SevenNet-0 (machine-learned potential) run on NaLiCuF₆ in P312, #149 (remark: without LO-TO splitting) finished: ω_max(Γ) = 442 cm^-1
EAM (force field) run on Fe₃Ni₂ in Pmna, #53 (remark: without LO-TO splitting) finished: ω_max(Γ) = 307 cm^-1